Simulation summary

[r²SCAN+rVV10] Na (111) grown on VB₂ (10-11), coincidence cell 3: work of separation = 1.28 J m-2, closest atomic contact across the interface = 2.60 Å, contact potential difference (CPD) = -2.01 eV
[r²SCAN+rVV10] WSe₂ (0001) grown on CaF₂ (111): work of separation = 0.251 J m-2, closest atomic contact across the interface = 3.18 Å, interface dipole potential = -0.00441 eV
[r²SCAN+rVV10] hexagonal NbN (10-10) grown on Cu₂HgSiTe₄ (001) (remark: this method failed a lab check: work of separation): work of separation = 0.645 J m-2
[r²SCAN+rVV10] NiTiO₃ (0001) grown on MgBr₂ (0001): work of separation = 0.316 J m-2, closest atomic contact across the interface = 2.90 Å, interface dipole potential = 0.414 eV
[r²SCAN+rVV10] TiW (111) [bcc (111)] grown on HfN (100), coincidence cell 2: work of separation = 3.85 J m-2, closest atomic contact across the interface = 2.04 Å, contact potential difference (CPD) = 1.20 eV
[r²SCAN+rVV10] P-4m2 AlGaAs2(001) [zincblende (100)] on Fm-3m PrN(100): work of separation = 1.15 J m-2, closest atomic contact across the interface = 1.94 Å, interface dipole potential = 2.17 eV
[r²SCAN+rVV10] Al (111) grown on KLaO₂ (0001) (remark: this method failed a lab check: work of separation): work of separation = 0.282 J m-2
[r²SCAN+rVV10] fcc Co (100) grown on Co₂MnGa (100): work of separation = 4.50 J m-2, closest atomic contact across the interface = 2.32 Å, contact potential difference (CPD) = 0.0264 eV
[r²SCAN+rVV10] HfPdSn (110) grown on Na₂O (110): work of separation = 2.06 J m-2, closest atomic contact across the interface = 1.92 Å, interface dipole potential = 2.93 eV
[r²SCAN+rVV10] P4/mmm K2PtCl4(001) on Fm-3m KCl(100): work of separation = 0.213 J m-2, closest atomic contact across the interface = 3.03 Å, interface dipole potential = -1.18 eV
[r²SCAN+rVV10] P3121 IrGe4(10-11) on Fm-3m Al(100): work of separation = 1.69 J m-2, closest atomic contact across the interface = 2.45 Å, contact potential difference (CPD) = 0.362 eV
[r²SCAN+rVV10] Hf (0001) grown on NiSi (001), coincidence cell 4: work of separation = 4.61 J m-2, closest atomic contact across the interface = 2.58 Å, contact potential difference (CPD) = 0.0921 eV
[r²SCAN+rVV10] Ba₂TiSi₂O₈ (110) grown on AlInN₂ (100) [wurtzite (11-20)], coincidence cell 2: work of separation = 1.60 J m-2, closest atomic contact across the interface = 1.77 Å, interface dipole potential = 0.150 eV
[r²SCAN+rVV10] Ni₃C (01-12) grown on NiSi (001): work of separation = 4.18 J m-2, closest atomic contact across the interface = 2.18 Å, contact potential difference (CPD) = 0.00221 eV
[r²SCAN+rVV10] BaAu₂O₄ (100) grown on ZnO (10-10): work of separation = 1.42 J m-2, closest atomic contact across the interface = 1.95 Å, interface dipole potential = -0.181 eV
[r²SCAN+rVV10] Pm-3m SrTiO3(110) on P42/m PdS(110): work of separation = 0.462 J m-2, closest atomic contact across the interface = 1.66 Å, interface dipole potential = -1.50 eV
[r²SCAN+rVV10] Pnma GeS(001) on Fd-3m Ge(111): work of separation = 0.749 J m-2, closest atomic contact across the interface = 2.47 Å, interface dipole potential = -0.572 eV
[r²SCAN+rVV10] F-43m GaP(110) on P-4m2 HgCdTe2(100) [zincblende (110)]: work of separation = 0.637 J m-2, closest atomic contact across the interface = 2.42 Å, interface dipole potential = 0.403 eV
[r²SCAN+rVV10] I4/mmm In(101) on Pm-3m YPt3(111): work of separation = 2.58 J m-2, closest atomic contact across the interface = 2.72 Å, contact potential difference (CPD) = -0.422 eV
[r²SCAN+rVV10] Cmc21 Sr2Nb2O7(010) on P-4m2 Si3Ge(112) [diamond structure (110)]: work of separation = 1.32 J m-2, closest atomic contact across the interface = 1.71 Å, interface dipole potential = -2.45 eV
[r²SCAN+rVV10] TiAl₃ (001) grown on Sc₂Si₂O₇ (110) (remark: this method failed a lab check: work of separation): work of separation = 1.41 J m-2
[r²SCAN+rVV10] Bi₂Se₃ (0001) grown on HfGeTe₄ (010): work of separation = 0.194 J m-2, closest atomic contact across the interface = 3.36 Å, interface dipole potential = 0.194 eV
[r²SCAN+rVV10] NaMgAs (001) grown on MoSe₂ (0001): work of separation = 0.347 J m-2, closest atomic contact across the interface = 2.94 Å, interface dipole potential = -1.28 eV
[r²SCAN+rVV10] SrNb₂O₆ (011) grown on hexagonal ZnS (10-10) [4H polytype]: work of separation = 0.794 J m-2, closest atomic contact across the interface = 1.96 Å, interface dipole potential = -2.03 eV
[r²SCAN+rVV10] SrTiO₃ (110) grown on AlF₃ (10-14): work of separation = 1.89 J m-2, closest atomic contact across the interface = 1.80 Å, interface dipole potential = -3.66 eV
[r²SCAN+rVV10] Al (110) grown on Si₂N₂O (110), coincidence cell 2 (remark: this method failed a lab check: work of separation): work of separation = 1.66 J m-2
[r²SCAN+rVV10] ZnSnF₆ (01-12) grown on Ge₂ON₂ (110): work of separation = 1.15 J m-2, closest atomic contact across the interface = 1.88 Å, interface dipole potential = 1.62 eV
[r²SCAN+rVV10] ZnGeP₂ (110) grown on rhombohedral LaAlO₃ (11-20): work of separation = 1.44 J m-2, closest atomic contact across the interface = 1.89 Å, interface dipole potential = 1.70 eV
[r²SCAN+rVV10] Zr (10-10) grown on SrZn₂As₂ (10-11) (remark: this method failed a lab check: work of separation): work of separation = 1.99 J m-2
[r²SCAN+rVV10] ZrSe₃ (001) grown on CoF₂ (100): work of separation = 0.229 J m-2, closest atomic contact across the interface = 3.10 Å, interface dipole potential = -0.207 eV
[r²SCAN+rVV10] AuSn (10-10) grown on Ta (110), coincidence cell 2: work of separation = 3.08 J m-2, closest atomic contact across the interface = 2.71 Å, contact potential difference (CPD) = -0.619 eV
[r²SCAN+rVV10] BaSe (100) grown on NaLuS₂ (0001): work of separation = 0.400 J m-2, closest atomic contact across the interface = 2.79 Å, interface dipole potential = 1.25 eV